DFT results

| Compound | Symmetry | System | Theory | Shortest O-Cu interatomic distance [angstrom] |
|---|---|---|---|---|
| Cu | Fm-3m | Cl-O pair (Cl on Cu's site and interstitial O), 108-site supercell, 3.02 Å apart, sharing no host neighbours, O beside 6 Cu | r2SCAN | 1.92 |